Computed values

1. Ga2AlP2As (P3m1): PET-OMat-S (machine-learned potential) volume 21.8 Å^3/atom
2. ordered Sn0.1Ge0.9 (#44), +0.8% uniaxial strain along [001]: GFN1-xTB (tight binding) volume 25.0 Å^3/atom